baddeleyite-type hafnium(IV) oxide, F_{O}–C_{O} complex, charge 0, spin 1/2, on the O site with 4 Hf at a mean 2.20 Å and the O site with 3 Hf at a mean 2.08 Å, about C1 symmetry, nucleus: Hf with 5 O at 2.02 to 2.27 Å, 1 C at 2.19 Å and 1 F at 2.34 Å, 2.19 Å from the atom with the most spin by hybrid DFT (HSE06) (remark: this charge is never the stable one; the isotropic part lacks core polarization) => isotropic component of the ¹⁷⁷Hf hyperfine tensor 28.6 MHz, ¹⁷⁷Hf dipolar HFC A_dip (A∥ = A_iso + 2A_dip) 4.98 MHz
amorphous In-Ga-Zn oxide (In:Ga:Zn = 5:1:6), O atom (bonded to 1 In and 3 Zn; 3.08 Å from the defect) at an O vacancy holding one H (charge -1; as H on metal; the missing O was bonded to 2 In and 2 Zn; nearest metals Zn at 1.8 Å, In at 2.0 Å, Zn at 2.3 Å, In at 2.7 Å and In at 3.7 Å) by HSE06 on r2SCAN geometries (remark: such values missed their lab check; a learned potential made the glass; it may ionize in a larger cell; metals trap two of the electrons, and in HSE06 such forms are almost never as stable as charge +1) => NQCC C_Q for ¹⁷O -1.62 MHz
Nb-substituted InGaZnO4 (R3m, 11.1% of the Ga sublattice, 1.4×10²¹ cm⁻³), crystal with separate Ga and Zn layers, neutral dopants in a periodic supercell, undoped r2SCAN lattice parameters, Cs site symmetry, without SOC by LAK on r2SCAN geometries (remark: the same calculation in HSE06 missed its lab check; another form is close in energy, and other methods may prefer it) => EF relative to the VB edge 3.342 eV, upward shift of the absorption onset energy 1.368 eV, electron optical effective mass 0.497 m0, bare free-carrier plasmon energy 1.95 eV
gas-phase dissociative ionization e⁻ + Mo(NtBu)2Cl → Mo(NtBu)2 + Cl⁺ + 2 e⁻ by ωB97M-V//ωB97X-D3(BJ) (remark: not checked against measurements; a ground state's spin is unsure) => Eth (thermochemical, 0 K) 17.75 eV
fcc Ir(111) / 1 atomic plane of hcp Ti(0001) / fcc Ir(111) junction, written from the bottom layer up, lattice-matched with 16:13:16 surface cells, strains up to 1.8%, close-packed rows misoriented by 14° at the lower interface and 14° at the upper, upper lead a twin of the lower by DFT (r2SCAN) (remark: an idealized interface; a layer is distorted or partly rebuilt) => net Bader charge per unit area of the lower Ir -9.0 e/nm², titanium net Bader charge per unit area 17.9 e/nm², net charge per unit area of the top Ir from Bader analysis -9.0 e/nm²
gas-phase dissociation SiMe3(NCO) → SiMe3 + NCO by r2SCAN-D4//ωB97X-D3(BJ) (remark: not checked against measurements) => bond dissociation energy at 0 K 5.15 eV
C6H6 adlayer on the Al-terminated γ-TiAl(110) surface, surface cell area 1.37 nm² by r2SCAN+rVV10//rev-vdW-DF2 (remark: not checked against measurements; the slab's lower magnetic state isn't used) => average adsorption energy per adsorbate at a coverage of 0.7 nm⁻² (negative if bound) -0.50 eV, average adsorption energy per adsorbate at a coverage of 1.5 nm⁻² (negative if bound) -0.49 eV, average adsorption energy per adsorbate at a coverage of 2.2 nm⁻² (negative if bound) -0.48 eV, average adsorption energy per adsorbate at a coverage of 2.9 nm⁻² (negative if bound) -0.50 eV
gas-phase electron-impact dissociative ionization e + SbCl2 → SbCl⁺ + Cl + 2e by CCSD(T)//ωB97X-D3(BJ) (remark: not checked against measurements) => Eth (thermochemical, 0 K) 11.52 eV
NbCl5 on the bare ruthenium (0001) surface, 0.99 intact molecules per nm² by r2SCAN+rVV10 => adsorbate net charge from Bader analysis -0.81 e, Δφ upon adsorption 0.43 eV
zircon-type hafnium(IV) silicate, V_{O}, charge -3, spin 1/2, about Cs symmetry, nucleus: Si with 3 O at 1.77 to 1.78 Å and 1 Hf at 2.53 Å, 2.53 Å from the atom with the most spin by r2SCAN on HSE06 geometries (remark: the state is in doubt; the isotropic part lacks core polarization) => A_iso(²⁹Si) 35.0 MHz, ²⁹Si dipolar hyperfine coupling T (A∥ = a_iso + 2T) -17.6 MHz
the aqueous cleavage of the Si-O bond of SiF3-OB(OH)2 (a cluster model of borosilicate glass) by HF, 3 further explicit waters, etchant at 1 mol/L, associative path by ωB97M-V/C-PCM//B3LYP-D4 (remark: this method missed its lab check; the change with temperature is unreliable) => log10(k_Eyring/s⁻¹) per bond at 80 °C with 1 mol/L etchant 5.9
H atom transfer from adsorbed CH2 to the Si-terminated NiSi2(111) surface, leaving CH* by harmonic transition-state theory on r2SCAN+rVV10//rev-vdW-DF2 (remark: the same calculation in rev-vdW-DF2 missed its lab check on barriers) => log₁₀ of the forward rate constant kf (s⁻¹) at 200 °C -3.1, log₁₀ of the forward rate constant kf (s⁻¹) at 300 °C -0.3, log₁₀ of the forward rate constant kf (s⁻¹) at 400 °C 1.7, 300 °C reverse rate constant per site at unit coverages, log10(k/s⁻¹) 4.1
Cu native-oxide surrogate, Cu2O(100) with 5.6 bridging OH per square nanometer, trichloro(cyclopentadienyl)hafnium adsorbed, lateral cell area 1.43 nm², under 10 Pa of gas by transition-state theory on r2SCAN+rVV10 (remark: not checked against measurements; includes a rearrangement of the surface) => log10 θ_mol,eq (fractional, non-reactive) at 250 °C -1.0
In2O3(111) (bixbyite, hydroxylated, bridging OH: 3.4 nm⁻²), C atom (in C2H5S; bonded to 3 H and C) of reacted EtSH (split into C2H5S (on In) and H (on O)), θ = 0.56 nm⁻² by r2SCAN ΔSCF on r2SCAN+rVV10 geometries (remark: not checked against measurements; other products may be lower) => C 1s CLS (reference: C bonded to 3 H and C in gas-phase C2H5SH) -1.55 eV, initial-state part of the C 1s shift (relative to C bonded to 3 H and C in gaseous EtSH) -0.45 eV, final-state (screening) part of the C 1s shift (relative to C bonded to 3 H and C in gaseous EtSH) -1.10 eV
the gas-phase dissociative electron attachment e⁻ + TaCl5(SMe2) → TaCl5⁻ + Me2S by B2GP-PLYP-D3(BJ)//ωB97X-D3(BJ) (remark: not checked against measurements) => Eth (thermochemical, 0 K) -1.38 eV
bare Ir(111), Cl atom (in Cl2Si; bonded to Si) of reacted SiH2Cl2 (split into Cl2Si (on Ir) and 2 × H (on Ir)), coverage 0.98 per nm² by r2SCAN on r2SCAN+rVV10 geometries (remark: other products may be lower) => Bader effective charge of chlorine in the ground state -0.73 e, final-state Bader charge of Cl, including the core-hole charge -0.05 e, increase in the adsorbate's Bader electron population with the core hole (an overestimate of the charge transfer) 0.78
(101)-oriented α-cristobalite SiO2 with a single-silanol surface concentration of 4.9 × 10¹⁴ cm⁻², Hf atom (in C6H15HfN2; bonded to 2 N and C, and to 2 O of the surface) of the adsorbed product of the step O-Hf(NEtMe)3* → O-Hf(NEtMe)(NMeCHMe)* + HNEtMe (earlier: Hf(NEtMe)4 binds at O-H and loses NEtMe as HNEtMe), θ = 0.61 nm⁻² by HSE06 ΔSCF on r2SCAN+rVV10 geometries (remark: not checked against measurements; the product may have lower forms; less sure for a transition metal in a compound) => shift in Hf 4f7/2 binding energy from that of Hf with 4 N nearest neighbours in Hf(NEtMe)4 vapour 0.70 eV
GaAl7N8 (Cm), P on Al's site, an ordered alloy, on the 4b site with 4 N neighbours at a mean 1.89 Å by r2SCAN with HSE06 band edges (remark: the host's gap may be too narrow) => (0/2+) level relative to the valence band maximum 4.01 eV, (0/2+) level's depth below the conduction band minimum 1.22 eV, (2-/0) level relative to the valence band maximum 4.76 eV, (2-/0) level's depth below the conduction band minimum 0.47 eV
Br atom transfer from adsorbed SiBr2I to the Si-terminated Mo3Si(110) surface, leaving SiBrI* by rev-vdW-DF2 => stretched Si-Br bond length in the TS geometry (bond breaking) 3.25 Å, imaginary frequency of the transition state (magnitude, rigid slab) 74 1/cm, total net Bader charge of the adsorbed species in the TS geometry -0.53 e, E_ZPE(TS) − E_ZPE(IS) -0.01 eV
the gas-phase ligand exchange Zn(C2H5)2 + Al(CH3)3 → Zn(C2H5)(CH3) + Al(C2H5)(CH3)2 by PBE0-D3(BJ)//ωB97X-D3(BJ) (remark: not checked against measurements) => H(products) − H(reactants) at 298 K -2.8 kJ/mol
alpha-aluminum(III) oxide (No. 167), F_{O}–F_{O} complex, ground-state configuration in each charge state by hybrid DFT (HSE06) (remark: the pair may not be bound; not checked against measurements) => minimum principal component of the elastic dipole tensor, charge state +2, Fermi level at the valence band maximum (positive for expansion) -0.6 eV, intermediate principal value of the force dipole tensor (elastic dipole, positive for dilation of the crystal) in the +2 charge state, EF at the valence band top 2.3 eV, largest principal value of the elastic dipole tensor in charge state +2 with the Fermi level at the VBM (positive for lattice expansion) 17.8 eV
polar Pca2_1 ZrO2(111) slab between the N faces of two WN(0001) electrodes shorted together, sharp-interface monodomain model, 6 cation planes, WN (NiAs prototype) strained to the film's in-plane cell, cubic fluorite reference for P by RPBE on r2SCAN+rVV10 geometries (remark: the same calculation in r2SCAN+rVV10 missed its lab check; an electrode reconstructed; includes any change in the interface's bonding) => ΔφBn on switching P from pointing toward the electrode to pointing away from it 0.84 eV
gaseous TiCl4(NCMe), name: (acetonitrile)tetrachlorotitanium by r2SCAN-D4//ωB97X-D3(BJ) (remark: not checked against measurements) => vertical ionization potential 9.95 eV, adiabatic ionisation energy 9.30 eV, EA_v 1.55 eV, EA_ad (anion is a loosely bound fragment complex) 2.49 eV, vertical photodetachment energy of the anion (loosely associated fragments) 3.19 eV
H2O adsorbed on β-Si3N4(0001) with 6.0 OH and 6.0 NH per nm², coverage 0.67 per nm², intact by ωB97M-V//r2SCAN+rVV10 (remark: not checked against measurements; the surface is metastable, as it has a lower form) => E_slab+ads − E_slab − E_ads,free -0.58 eV
a-In–Ga–Zn–O with cation ratio In:Ga:Zn = 2:1:1, O atom (neighbours Ga at 1.80 Å (which has 4 O), Zn at 1.88 Å (4 O), In at 2.17 Å (6 O)), defect-free, melt-quenched sample 3, broadened by 1 eV, energy scale aligned to the experimental peak of ZnO by r2SCAN with half a core hole (remark: such values missed their lab check; a learned potential made the glass) => leading-edge position of the O K-edge XAS at σ_abs = 0.25 Mb 531.80 eV, centre of gravity of the oxygen K-edge X-ray absorption spectrum over 528–548 eV 539.15 eV, energy position of peak 1 of 3 in the O K-edge X-ray absorption near-edge structure 535.5 eV, position of the 2nd of 3 oxygen K-edge absorption peaks 537.3 eV, O K-edge absorption peak energy (3rd of 3 peaks) 542.9 eV
bare Co(0001), reaction HfCl4 → HfCl3* + Cl* at a full inhibitor layer of acetylacetone (enol) (bound by Hacac → C5H7O2* + ½ H2; 2.7 per nm²), 1.47 nm² cell by rev-vdW-DF2//r2SCAN+rVV10 (remark: not checked against measurements; from a constrained structure, not a true saddle; the inhibitors move aside, over an unknown barrier; the top may be a constrained point on the way into the layer) => TS energy relative to separated reactants -0.30 eV, activation barrier from the adsorbed state 0.03 eV, increase in TS energy caused by the inhibitor, relative to the uninhibited surface, each at its best site 1.44 eV
free-standing (110) slab of tetragonal (P42/nmc) Hf0.5Zr0.5O2 with 5 cation layers, clean slab, Hf and Zr on alternating planes, indexed to a 3.6 × 3.6 × 5.2 Å bulk cell by one-shot HSE06 on r2SCAN+rVV10 orbitals and geometries (remark: not checked against measurements) => polymorph energy of the bulk from which the slab was cut, measured from the monoclinic (P21/c) bulk 125.9 meV per cation
the gas-phase reaction Si(CH3)3(OCH3) + HOSiH2OSiH2OH → Si(CH3)3(OSiH2OSiH2OH) + CH3OH, second reactant: a molecular model of a pair of neighbouring silanols; surface modeled: silica by ωB97M-V//ωB97X-D3(BJ) (remark: not checked against measurements; a proton relay through the neighboring OH wasn't searched, and can be far lower) => 298 K activation enthalpy for the singlet channel measured from the separated-reactant asymptote 86.9 kJ/mol
clean MgO(100) surface, surface O atom (bonded to 4 Mg, and to C of the adsorbate; 0.3 Å above the adsorbate-free surface's top heavy atom) beside intact adsorbed W(CO)6, θ = 0.71 nm⁻² by r2SCAN on r2SCAN+rVV10 geometries => Bader effective charge of oxygen in the ground state -1.42 e, final-state Bader charge of O, including the core-hole charge -0.84 e
adsorbate-free W(110) against non-crystalline Si3N4 with 4.3 NH2 and 4.3 NH per square nanometre, initial uptake of Mo(CO)6 after the inhibitor benzotriazole (100 Pa; a full layer wherever it stays), precursor pressure of 10 Pa by transition-state theory on optB88-vdW//r2SCAN+rVV10 (no better than guessing on published processes) (remark: r2SCAN+rVV10 missed its lab check on sticking probabilities; first steps on ideal surfaces, not a film's selectivity; one patch of a glass that a learned potential made; the limits are for a further step that takes 1 s or no time; the slab has a lower form; this approach missed its lab check on selectivity; uptake on W(110) is rough) => minimum log10 ratio of the uptake rate on W(110) to that on Si3N4 at 250 °C 11.5, minimum log10 ratio of the uptake rate on W(110) to that on Si3N4 at 350 °C 7.2, upper bound for the uptake rate on W(110) relative to that on Si3N4, as log10, at 250 °C 13.9, upper bound for the uptake rate on W(110) relative to that on Si3N4, as log10, at 350 °C 12.3
gaseous cyclo[C(CH2CH3)(SiCl3)CHCHCHCH], 10 Pa in 100 Pa of N2 by unimolecular rate theory on CCSD(T)//PBE0-D3(BJ) (remark: the same calculation in ωB97M-V missed its lab check on main-group rates; faster routes may be missing) => decadic logarithm of the maximum total rate coefficient for single-step unimolecular decomposition in s⁻¹ at 100 °C -20.5, decadic logarithm of the maximum total rate coefficient for single-step unimolecular decomposition in s⁻¹ at 200 °C -11.6, decadic logarithm of the maximum total rate coefficient for single-step unimolecular decomposition in s⁻¹ at 300 °C -5.9, decadic logarithm of the maximum total rate coefficient for single-step unimolecular decomposition in s⁻¹ at 400 °C -1.9, conservative (lower-bound) decomposition temperature, total one-step unimolecular rate of 0.01 s⁻¹ 395 °C
C14 Laves phase CsNa2 (No. 194), at the r2SCAN equilibrium geometry by DFT (r2SCAN) => ρλ along the a axis at constant λ 34.3 ×10⁻¹⁶ Ω m², ρ₀λ product along c (constant mean free path approximation) 40.6 ×10⁻¹⁶ Ω m², product of bulk resistivity and electron mean free path ρ0λ (constant λ, conductivity averaged over directions) 36.2 ×10⁻¹⁶ Ω m²